Q: What does r²SCAN give for Nb2CuIn (P4/mmm)?
A: The ρλ along the worst axis is 17.5 ×10⁻¹⁶ Ω m².

Q: What does r²SCAN give for orthorhombic RhPtZnIn (Pmmm)?
A: The 4d-projected local density of states at the Fermi level per eV per rhodium atom is 0.41, the 5d-projected local density of states at the Fermi level per eV per platinum atom is 0.14, the 3d-projected local density of states at the Fermi level per eV per zinc atom is 0.008, the 5s-projected local density of states at the Fermi level per eV per indium atom is 0.044 and the 5p-projected local density of states at the Fermi level per eV per indium atom is 0.19.

Q: What does r²SCAN give for ZnMnZrS4 (Imma)?
A: The shear modulus is 31.2 GPa, the Young's modulus of elasticity is 82.2 GPa, the Poisson ratio (ν) is 0.32, the D_calc is 3.94 g cm⁻³, the bulk modulus (K) is 75.6 GPa and the A^U is 0.53.

Task: estimate the r²SCAN+rVV10 result for orthorhombic NaBNH5 (Pbca).
Answer: ratio of bulk to shear moduli (K/G) 2.10, compressional wave velocity 4.58 km/s, S-wave velocity VS 2.47 km/s, mean acoustic wave velocity 2.76 km/s, characteristic Debye temperature Θ 398 K and minimum lattice thermal conductivity κ_min 1.2 W/m·K

Task: estimate the r²SCAN result for K2ZnCl2F2 (I4/mmm).
Answer: in-plane (ab) hole effective mass 3.7 m_0 and effective hole mass along the crystallographic c axis 14 m_0

Q: What does r²SCAN give for orthorhombic Pd3Be (Cmcm)?
A: The avg. Bader vol. (Pd) is 16.7 Å^3 and the avg. Bader vol. (Be) is 2.2 Å^3.

Task: estimate the r²SCAN result for EuSc2Se4 (Pnma).
Answer: average Bader charge of Eu 1.49 e, average Bader charge of Sc 1.81 e and average Bader charge of Se -1.28 e

Q: What does r²SCAN give for SrRuZn3 (C2/m)?
A: The principal EFG component Vzz at the Sr site is 5.99 ×10²¹ V/m², the strontium electric field gradient (EFG) asymmetry parameter is 0.01, the unsigned quadrupole coupling constant (QCC) of Sr is 44.2 MHz, the highest pure quadrupole resonance frequency of strontium is 7.36 MHz, the principal EFG component Vzz at the Ru site is 3.81 ×10²¹ V/m² and the ruthenium electric field gradient (EFG) asymmetry parameter is 0.81.

Q: What does r²SCAN give for orthorhombic VW2Al (Ama2)?
A: The volume per atom is 15 Å3/atom.

Task: estimate the r²SCAN+U result for trigonal RbMn2PuI8 (P-3).
Answer: electron occupation of the 4p subshell per rubidium atom 6.0, Rb 4p-band center vs. VBM (occupied states) -10.78 eV, electron occupation of the 3d subshell per manganese atom 5.2, Mn 3d-band center vs. VBM (occupied states) -3.94 eV, electron occupation of the 6d subshell per plutonium atom 2.0 and electron occupation of the 5f subshell per plutonium atom 5.3

Task: estimate the r²SCAN result for hexagonal ScNi5 (P6/mmm).
Answer: normalized volume derivative of the magnetic moment, (V/M)(dM/dV) 1.40 and bulk modulus (K) 177 GPa

Task: estimate the r²SCAN result for Nb6CrRh (I4/mmm).
Answer: Nb–Cr nearest-neighbor distance 2.76 Å, Nb–Rh nearest-neighbor distance 2.76 Å and first-neighbor distance r(Nb–Nb) 2.80 Å